First-principles data

According to r2SCAN+rVV10, C10H12Cl2CuN4O2 (space group P-1) has a first-order pressure coefficient of the electronic gap of -19.5 meV/GPa, a calculated dE_g/d ln V of 0.29 eV, a calculated a_V (lowest direct gap) of 0.29 eV and a bulk modulus −V(∂P/∂V) of 14.9 GPa.
At the r2SCAN+rVV10 level, C16H12N2O8Zn (space group Fdd2) shows a stiffness coefficient c11 of 23.1 GPa, a stiffness coefficient c12 of 15.4 GPa, a stiffness coefficient c13 of 10.1 GPa, a stiffness coefficient c22 of 90.4 GPa, a stiffness coefficient c23 of 26.9 GPa and a stiffness coefficient c33 of 46.0 GPa.
At the r2SCAN+rVV10 level, Ag3Sb2F18 (space group P21/c) shows a net magnetization of 0.0 μB/atom.
At the r2SCAN meta-GGA level, BaLaN4 (space group C2) shows a n(N 2p) per atom summed over filled states of 3.5 and a barycentre of the filled part of the N 2p band referenced to the Fermi energy of -5.67 eV.
At the r2SCAN meta-GGA level, Nb4InC2N (space group P-6m2) shows a R(450 nm) of 50 %, a R(550 nm) of 50 %, a R(633 nm) of 51 % and a R(650 nm) of 52 %.
According to r2SCAN meta-GGA, NiRhGaAl (space group Pmmm) has a density of states at the Fermi level of 0.42 per eV per atom.
At the r2SCAN shifted to the HSE06 gap level, Na3EuTi2Nb2O12 (space group P1) shows a direct absorption edge (α = 1 μm⁻¹) of 3.19 eV, a calculated absorption onset relative to the band gap of 0.15 eV, a direct absorption edge (α = 10 μm⁻¹) of 5.85 eV, an optical absorption coefficient for vertical transitions at a wavelength of 589 nm of 0.00 per μm and an ideal solar cell efficiency for a 0.5 μm thick absorber with direct absorption only of 3.0 %.
At the r2SCAN+U+rVV10 level, Tl3FeCl5 (space group I422) shows a bulk/shear modulus ratio of 2.34, a longitudinal speed of sound of 2.56 km s⁻¹, a transverse elastic wave velocity v_t of 1.34 km s⁻¹, an average sound velocity of 1.49 km s⁻¹, a θ_D of 147 K and a κ_ph,min of 0.32 W/m-K.
At the r2SCAN meta-GGA level, Pt2ZrGa (space group P63/mmc) shows a dip position in the reflection spectrum of 600 nm and a reflectivity at the dip of 36 %.
At the r2SCAN+U level, InTiVF6 (space group C2/c) shows a stiffness coefficient c46 of 0.6 GPa.
According to r2SCAN meta-GGA, MgAl2TeO6 (space group C2/c) has a Bader partial charge averaged over Mg sites of 1.77 e, a Bader partial charge averaged over Al sites of 2.57 e, a Bader partial charge averaged over Te sites of 2.44 e and a Bader partial charge averaged over O sites of -1.56 e.
According to r2SCAN+U, Li4MnTaO6 (space group C2) has a volume per atom of 9 Å³ per atom.
According to r2SCAN meta-GGA, VNiIr6 (space group Fmmm) has an unscreened Drude ħω_p of 5.52 eV, an unscreened plasma energy (minimum over polarisation directions) of 4.80 eV, a quasi-static Q_LSPR (−ε_1/ε_2) at 633 nm of 0.47, an absorptance averaged over the solar spectrum in the opaque limit of 25 %, a T_lum (film thickness 10 nm) of 9 % and a width of the hyperbolic region of 0.00 eV.
According to r2SCAN meta-GGA, Sr2Pt4Al3Sn (space group P-4m2) has a ρλ product along the least favorable axis of 33.1 ×10⁻¹⁶ Ω m².
According to r2SCAN meta-GGA, Sr2Fe2Ge2N (space group C2/m) has a n(Fe 3d) per atom summed over filled states of 6.6, a barycentre of the filled part of the Fe 3d band referenced to the Fermi energy of -2.98 eV, a n(Ge 4s) per atom summed over filled states of 1.6, a barycentre of the filled part of the Ge 4s band referenced to the Fermi energy of -8.49 eV, a n(Ge 4p) per atom summed over filled states of 3.6 and a barycentre of the filled part of the Ge 4p band referenced to the Fermi energy of -2.22 eV.
At the r2SCAN+U level, CsCrW2O8 (space group P-3m1) shows an energy above the ground-state hull of 46 meV atom⁻¹ and a mass density of 4.99 g cm⁻³.